Computed values

When the reaction RuO4 → RuO3* + O* on bare TiC(100) surface (lateral cell area: 1.21 nm²) is calculated with rev-vdW-DF2//r²SCAN+rVV10 (remark: not checked against measurements), the ΔEr for forming the adsorbed products from the non-interacting reactants is -4.61 eV.

We ran optB88-vdW//r²SCAN+rVV10 on the reaction Rh(acac)3 → C15H20O6Rh* + H* (by C-H scission; Rh(acac)3 = tris(acetylacetonato)rhodium) on bare Cu(111) slab (lateral cell area: 1.48 nm²) (remark: not checked against measurements) and found that its ΔEr for forming the adsorbed products from the non-interacting reactants is -0.52 eV.

We ran r²SCAN+rVV10 on the reaction [C6H6N]* + AlHMe2 → Me* + [C6H6N]AlHMe* (AlHMe2 = hydridodimethylaluminium) at a full inhibitor layer of aniline (bound by aniline → C6H6N* + ½ H2; 4.5 per nm²), less one molecule per cell, on bare TiN(100) (1.78 nm² cell) (remark: not checked against measurements) and found that its reaction energy between isolated reactants and isolated products is 1.38 eV.

We ran HSE06-D3(BJ)//r²SCAN+rVV10 on the reaction [C4H9O3P]* + MoCl5 → Cl* + [C4H9O3P]MoCl4* at a full inhibitor layer of butylphosphonic acid (bound by BuPO3H2 → PC4H10O3* + H*; 2.8 per nm²), less one molecule per cell, on wz-CoO(0001) with 5.7 bridging OH nm⁻², as a model of the native oxide on cobalt (lateral cell area: 1.40 nm²) (remark: not checked against measurements; an electron may have moved between the precursor and the surface; in the adsorbed product the ligand only bridges to the surface; the reference layer relaxed to a lower form) and found that its ΔEr for forming the adsorbed products from the non-interacting reactants is -1.89 eV.

When the reaction N-H* + MoCl5 → N-MoCl4* + HCl on dimerized Si(100)-(2×1) slab bearing one NH2 per dimer along one side of the row and one H per dimer along the other (lateral cell area: 1.18 nm²) is calculated with HSE06-D3(BJ)//r²SCAN+rVV10 (remark: not checked against measurements; its electronic state is in doubt; other bonds change too), the reaction energy between isolated reactants and isolated products is -0.65 eV.

We ran HSE06-D3(BJ)//r²SCAN+rVV10 on the reaction [C4H9S]* + HfCpCl3 → Cl* + [C4H9S]Hf(C5H5)Cl2 (HfCpCl3 = trichloro(cyclopentadienyl)hafnium) at a full inhibitor layer of butanethiol (bound by BuSH + OH* → C4H9S* + H2O; 3.3 per nm²) on amorphous HfO2 with 6.7 OH/nm² (lateral cell area: 1.19 nm²) (remark: not checked against measurements; in the adsorbed product the ligand only bridges to the surface; one patch of a glass that a learned potential made) and found that its ΔEr for forming the adsorbed products from the non-interacting reactants is -0.67 eV.

We ran rev-vdW-DF2//r²SCAN+rVV10 on the reaction Ru(CO)3(tmm·H)* + H2 → RuH(CO)3(tmm·H)* + H* (with that H on an atom that held the fragment) on amorphous WO3 with 4.1 OH per nm² (a model of tungsten's native oxide), carrying the product of O-H* + Ru(tmm)(CO)3 → O-Ru(CO)3(tmm·H)* (lateral cell area: 1.46 nm²) (remark: not checked against measurements; a product has no bond to the surface, and might desorb; one patch of a glass that a learned potential made; other bonds change too) and found that its reaction energy with the products still adsorbed and the surface annealed, referenced to the separated reactants is -0.21 eV.

We ran optB88-vdW//r²SCAN+rVV10 on the reaction O-H* + Ru(EtCp)2 → O-Ru(EtCp)* + EtCpH (Ru(EtCp)2 = bis(ethylcyclopentadienyl)ruthenium) at a full inhibitor layer of octylphosphonic acid (bound by OctPO3H2 + OH* → PC8H18O3* + H2O; 4.1 per nm²), less one molecule per cell, on amorphous SiO2 with 4.1 OH/nm² (lateral cell area: 1.45 nm²) (remark: not checked against measurements; one patch of a glass that a learned potential made; the reference layer relaxed to a lower form; the slab has a lower form) and found that its ΔEr for forming the adsorbed products from the non-interacting reactants is 1.17 eV.